V3IrRh (Cmmm, #65) was studied in MACE-MPA-0 (machine-learned potential), where its shear modulus (Hill average) equals 66.47 GPa, its Young's modulus (Hill average) equals 179.2 GPa, its highest zone-centre vibration of the computed cell equals 266.1 cm⁻¹, its energy of mixing from V3Rh2 and V3Ir2 in the I4/mmm structure equals -8.370 meV/atom, its Poisson's ratio (Hill average) equals 0.347 and its longitudinal speed of sound in a polycrystal equals 5.104 km/s.
Within MACE-MPA-0 (machine-learned potential), Sc3Mn2PdGe3 (Amm2, #38) (remark: not the ground state) is found to have a shear modulus (Hill average) of 51.86 GPa, a Young's modulus (Hill average) of 128.7 GPa, a Poisson's ratio (Hill average) of 0.241, a longitudinal speed of sound in a polycrystal of 4.927 km/s, a transverse speed of sound in a polycrystal of 2.879 km/s and an elastic Debye temperature of 371.3 K.
PtNi2Ag3O6 (C2/m) was studied in PET-OMat-S (machine-learned potential), where its shear modulus (Hill average) equals 41.78 GPa, its Young's modulus (Hill average) equals 112.7 GPa, its Poisson's ratio (Hill average) equals 0.348, its longitudinal speed of sound in a polycrystal equals 4.748 km/s, its transverse speed of sound in a polycrystal equals 2.290 km/s and its elastic Debye temperature equals 328.4 K.
NaSr2O6At (Fm-3m) was studied in DFT-HSE06, where its shear modulus (Hill average) equals 48.99 GPa, its Young's modulus (Hill average) equals 123.2 GPa, its elastic constant C11 equals 173.9 GPa, its elastic constant C12 equals 40.19 GPa, its elastic constant C44 equals 39.71 GPa and its Poisson's ratio (Hill average) equals 0.258.
Within SevenNet-0+D3(BJ) (machine-learned potential), Ti2GeO6 (P42/mnm) is found to have a shear modulus (Hill average) of 101.0 GPa, a Young's modulus (Hill average) of 260.5 GPa, an elastic constant C11 of 258.1 GPa, an elastic constant C12 of 166.9 GPa, an elastic constant C13 of 153.5 GPa and an elastic constant C33 of 431.9 GPa.
Within MACE-MPA-0 (machine-learned potential), YHfIr2 (Immm) (remark: doubtful) is found to have a shear modulus (Hill average) of 31.32 GPa, a Young's modulus (Hill average) of 88.40 GPa, an elastic constant C11 of 193.0 GPa, an elastic constant C12 of 152.9 GPa, an elastic constant C44 of 42.24 GPa and a Poisson's ratio (Hill average) of 0.411.
Within MACE-MPA-0 (machine-learned potential), Y4Ga2O (I4/mmm, #139) is found to have a shear modulus (Hill average) of 37.39 GPa, a Young's modulus (Hill average) of 95.36 GPa, an elastic constant C11 of 139.4 GPa, an elastic constant C12 of 47.94 GPa, an elastic constant C13 of 45.75 GPa and an elastic constant C33 of 91.98 GPa.
RuNi3Ge2 (Pmc2_1, #26) was studied in PET-OMat-S (machine-learned potential), where its shear modulus (Hill average) equals 51.43 GPa, its Young's modulus (Hill average) equals 141.1 GPa, its Poisson's ratio (Hill average) equals 0.371, its longitudinal speed of sound in a polycrystal equals 5.203 km/s, its transverse speed of sound in a polycrystal equals 2.353 km/s and its elastic Debye temperature equals 339.6 K.
Within EAM (force field), Ag4CuNi4 (C2/m) is found to have a shear modulus (Hill average) of 30.15 GPa, a Young's modulus (Hill average) of 82.88 GPa, a highest zone-centre vibration of the computed cell of 268.3 cm⁻¹, an energy of mixing from Ag4Cu5 and Ag4Ni5 in the C2/m structure of 13.11 meV/atom, a Poisson's ratio (Hill average) of 0.374 and a longitudinal speed of sound in a polycrystal of 3.990 km/s.
Within PET-MAD-S 1.6 (machine-learned potential), SrAgIn2 (R-3m) is found to have a shear modulus (Hill average) of 22.14 GPa, a Young's modulus (Hill average) of 55.86 GPa, an elastic constant C11 of 89.87 GPa, an elastic constant C12 of 29.41 GPa, an elastic constant C13 of 22.67 GPa and an elastic constant C33 of 44.73 GPa.
Ca2Pd9Sb4 (P-3m1) was studied in PET-MAD-S 1.6 (machine-learned potential), where its shear modulus (Hill average) equals 14.19 GPa, its Young's modulus (Hill average) equals 40.61 GPa, its elastic constant C11 equals 145.3 GPa, its elastic constant C12 equals 121.3 GPa, its elastic constant C13 equals 66.25 GPa and its elastic constant C33 equals 111.7 GPa.
Within MACE-MPA-0+D3(BJ) (machine-learned potential), K2NaCrH6 (Fm-3m, #225) is found to have a shear modulus (Hill average) of 21.59 GPa, a Young's modulus (Hill average) of 50.46 GPa, an elastic constant C11 of 50.58 GPa, an elastic constant C12 of 12.79 GPa, an elastic constant C44 of 23.60 GPa and a Poisson's ratio (Hill average) of 0.169.
Within SevenNet-l3i5 (machine-learned potential), In2AsBi (I-42d) is found to have a shear modulus (Hill average) of 13.81 GPa, a Young's modulus (Hill average) of 37.71 GPa, an elastic constant C11 of 61.33 GPa, an elastic constant C12 of 42.05 GPa, an elastic constant C13 of 38.90 GPa and an elastic constant C33 of 56.88 GPa.
BaYNO (Pca2_1, #29) was studied in DFT-PBEsol, where its shear modulus (Hill average) equals 19.21 GPa, its Young's modulus (Hill average) equals 53.01 GPa, its Poisson's ratio (Hill average) equals 0.380, its longitudinal speed of sound in a polycrystal equals 4.358 km/s and its transverse speed of sound in a polycrystal equals 1.918 km/s.
AgHg2AlSe4 (I-42m, #121) was studied in PET-OMat-S (machine-learned potential), where its shear modulus (Hill average) equals 15.84 GPa, its Young's modulus (Hill average) equals 42.61 GPa, its elastic constant C11 equals 59.43 GPa, its elastic constant C12 equals 39.98 GPa, its elastic constant C13 equals 39.38 GPa and its elastic constant C33 equals 55.28 GPa.
Within PET-MAD-S 1.6 (machine-learned potential), BaScAuSe3 (P2_1/m, #11) is found to have a shear modulus (Hill average) of 25.15 GPa, a Young's modulus (Hill average) of 64.24 GPa, a Poisson's ratio (Hill average) of 0.277, a longitudinal speed of sound in a polycrystal of 3.526 km/s, a transverse speed of sound in a polycrystal of 1.958 km/s and an elastic Debye temperature of 219.2 K.
Within DFT-HSE06, Yb2H2BrCl (P4mm, #99) is found to have a shear modulus (Hill average) of 14.58 GPa, a Young's modulus (Hill average) of 34.49 GPa, an energy of mixing from YbHCl and YbHBr in the P4/nmm structure of 5.288 meV/atom, a Poisson's ratio (Hill average) of 0.182, a longitudinal speed of sound in a polycrystal of 2.374 km/s and a transverse speed of sound in a polycrystal of 1.479 km/s.
Within PET-MAD-S 1.6 (machine-learned potential), Ca2Au2Mg3ZnGa2 (C2, #5) is found to have a shear modulus (Hill average) of 30.73 GPa, a Young's modulus (Hill average) of 77.95 GPa, a highest zone-centre vibration of the computed cell of 330.3 cm⁻¹, a Poisson's ratio (Hill average) of 0.268, a longitudinal speed of sound in a polycrystal of 4.036 km/s and a transverse speed of sound in a polycrystal of 2.272 km/s.
Within DFT-r2SCAN, SrAcO2I (I4mm, #107) is found to have a shear modulus (Hill average) of 17.48 GPa, a Young's modulus (Hill average) of 45.05 GPa, an elastic constant C11 of 92.85 GPa, an elastic constant C12 of 25.61 GPa, an elastic constant C13 of 16.75 GPa and an elastic constant C33 of 42.01 GPa.
Within PET-MAD-S 1.6 (machine-learned potential), ScCu2Ag3 (Imm2, #44) is found to have a shear modulus (Hill average) of 42.13 GPa, a Young's modulus (Hill average) of 109.6 GPa, a highest zone-centre vibration of the computed cell of 291.4 cm⁻¹, a Poisson's ratio (Hill average) of 0.300, a longitudinal speed of sound in a polycrystal of 4.179 km/s and a transverse speed of sound in a polycrystal of 2.232 km/s.
Rb2NaAs (P6_3/mmc, #194) was studied in MACE-MPA-0 (machine-learned potential), where its shear modulus (Hill average) equals 7.25 GPa, its Young's modulus (Hill average) equals 17.97 GPa, its elastic constant C11 equals 28.74 GPa, its elastic constant C12 equals 12.47 GPa, its elastic constant C13 equals 6.95 GPa and its elastic constant C33 equals 10.20 GPa.
BiSO (I4/mmm, #139) was studied in MACE-MPA-0 (machine-learned potential), where its shear modulus (Hill average) equals 25.74 GPa, its Young's modulus (Hill average) equals 70.47 GPa, its elastic constant C11 equals 144.2 GPa, its elastic constant C12 equals 87.16 GPa, its elastic constant C13 equals 53.29 GPa and its elastic constant C33 equals 136.7 GPa.
Within PET-MAD-S 1.6 (machine-learned potential), Ti3NbC2N2 (R3m, #160) is found to have a shear modulus (Hill average) of 154.7 GPa, a Young's modulus (Hill average) of 385.1 GPa, an elastic constant C11 of 448.9 GPa, an elastic constant C12 of 141.1 GPa, an elastic constant C13 of 165.9 GPa and an elastic constant C33 of 415.4 GPa.
Co12CuPd3 (P-6m2, #187) was studied in EAM (force field), where its shear modulus (Hill average) equals 55.46 GPa, its Young's modulus (Hill average) equals 150.1 GPa, its elastic constant C11 equals 245.7 GPa, its elastic constant C12 equals 149.2 GPa, its elastic constant C13 equals 114.0 GPa and its elastic constant C33 equals 288.0 GPa.
Within MACE-MPA-0 (machine-learned potential), Ba2SrO3 (Immm) is found to have a shear modulus (Hill average) of 39.37 GPa, a Young's modulus (Hill average) of 99.25 GPa and a Poisson's ratio (Hill average) of 0.261.
BaSrZrTiO6 (F-43m, #216) was studied in rigid-ion Morse (force field), where its shear modulus (Hill average) equals 90.66 GPa, its Young's modulus (Hill average) equals 231.2 GPa, its highest zone-centre vibration of the computed cell equals 890.1 cm⁻¹, its Poisson's ratio (Hill average) equals 0.275, its longitudinal speed of sound in a polycrystal equals 7.166 km/s and its transverse speed of sound in a polycrystal equals 3.993 km/s.
Within PET-MAD-S 1.6 (machine-learned potential), Se (Pm-3m, #221) is found to have a shear modulus (Hill average) of 17.72 GPa, a Young's modulus (Hill average) of 49.19 GPa, an elastic constant C11 of 123.0 GPa, an elastic constant C12 of 48.38 GPa, an elastic constant C44 of 10.20 GPa and a Poisson's ratio (Hill average) of 0.388. Measurements on Se (amorphous) find a shear modulus of 3.7 GPa, a Young's modulus of 10 GPa and a Poisson's ratio of 0.323.
Within MACE-MPA-0 (machine-learned potential), TaMo2Si6 (C2/m, #12) is found to have a shear modulus (Hill average) of 158.2 GPa, a Young's modulus (Hill average) of 387.6 GPa, a Poisson's ratio (Hill average) of 0.225, a longitudinal speed of sound in a polycrystal of 7.859 km/s, a transverse speed of sound in a polycrystal of 4.681 km/s and an elastic Debye temperature of 642.7 K.
Within PET-MAD-S 1.6 (machine-learned potential), Ba2GeNAs (P21/m) is found to have a shear modulus (Hill average) of 21.97 GPa, a Young's modulus (Hill average) of 56.45 GPa, a Poisson's ratio (Hill average) of 0.284, a longitudinal speed of sound in a polycrystal of 3.665 km/s, a transverse speed of sound in a polycrystal of 2.011 km/s and an elastic Debye temperature of 223.4 K.
Within PET-OMat-S (machine-learned potential), Ta2MoPd (P4/mmm) is found to have a shear modulus (Hill average) of 69.92 GPa, a Young's modulus (Hill average) of 188.3 GPa, an elastic constant C11 of 310.4 GPa, an elastic constant C12 of 161.1 GPa, an elastic constant C13 of 161.2 GPa and an elastic constant C33 of 261.1 GPa.
Within SevenNet-0 (machine-learned potential), Li4SnSiS6 (P1) is found to have a shear modulus (Hill average) of 12.25 GPa, a Young's modulus (Hill average) of 31.99 GPa, a highest zone-centre vibration of the computed cell of 531.1 cm⁻¹, an energy of mixing from Li2SiS3 and Li2SnS3 in the Cc structure of 1.111 meV/atom, a Poisson's ratio (Hill average) of 0.306 and a longitudinal speed of sound in a polycrystal of 4.300 km/s.
Within PET-OMAD-S (machine-learned potential), Y4Sn3Si5 (C2, #5) is found to have a shear modulus (Hill average) of 16.47 GPa, a Young's modulus (Hill average) of 45.79 GPa, a highest zone-centre vibration of the computed cell of 411.1 cm⁻¹, a Poisson's ratio (Hill average) of 0.390, a longitudinal speed of sound in a polycrystal of 4.161 km/s and a transverse speed of sound in a polycrystal of 1.767 km/s.